{"formula": "ZnAl2S4", "sg": "Fd-3m", "xc": "vdW-DF-cx", "heat of formation [eV per atom]": -1.31}
{"formula": "Ba2FeTaO6 (barium iron tantalum oxide)", "sg": "P4/mmm, no. 123", "xc": "r²SCAN", "remark": "doubtful: it includes the strain energy of another functional's geometry", "heat of formation [eV per atom]": -2.91}
{"formula": "Pb2SbTaO6", "sg": "Amm2", "xc": "PBEsol", "heat of formation [eV per atom]": -1.74}
{"formula": "ZnSnN2 (zinc tin nitride)", "sg": "Pm, no. 6", "xc": "PBE", "heat of formation [eV per atom]": 0.16}
{"formula": "TiNbSi4 (titanium niobium silicide)", "sg": "Amm2, no. 38", "xc": "MACE-MPA-0 (machine-learned potential)", "heat of formation [eV per atom]": -0.52}
{"formula": "CuCd2ZnO4 (copper cadmium zinc oxide)", "sg": "Pm, no. 6", "xc": "SevenNet-0 (machine-learned potential)", "heat of formation [eV per atom]": -0.95}
{"formula": "Zn3SiO5", "sg": "R3m", "xc": "SevenNet-l3i5 (machine-learned potential)", "heat of formation [eV per atom]": -1.71}
{"formula": "HfSi7C8", "sg": "P3m1", "xc": "PET-OMat-S (machine-learned potential)", "heat of formation [eV per atom]": -0.18}
{"formula": "Hf2V2N3 (hafnium vanadium nitride)", "sg": "R3m, no. 160", "xc": "MACE-MPA-0 (machine-learned potential)", "heat of formation [eV per atom]": -1.25}
{"formula": "Ga2AlP2As", "sg": "P3m1", "xc": "PBEsol", "heat of formation [eV per atom]": -0.42}
{"formula": "Hf2RuN3 (hafnium ruthenium nitride)", "sg": "I4/mmm, no. 139", "xc": "RPBE", "remark": "doubtful: it includes the strain energy of another functional's geometry", "heat of formation [eV per atom]": -0.89}
{"formula": "BeCdSeTe", "sg": "P3m1, no. 156", "xc": "PBE", "heat of formation [eV per atom]": -0.35}